DFT results

Formula; Symmetry; Functional; Result
Na2KAsS4; No. 121; r2SCAN+rVV10; "energy above hull 9 meV/atom; cohesive energy 3.28 eV/atom; density 2.36 g/cm³"
CePmO2I2; P4mm; r2SCAN+rVV10 shifted to the HSE06 gap; "refractive index at long wavelengths 1.97; electronic permittivity 3.90; refractive index at 589 nm 2.01; birefringence at long wavelengths 0.084; birefringence at 589 nm 0.090; Abbe number 43"